Simulation summary

compound; symmetry; method; crystallographic density Dx [g cm⁻³]; energy relative to competing phases [meV/atom]; cohesive energy [eV/atom]
BiZn2VO6; P-1; r2SCAN+rVV10; 6.32; 10; 4.73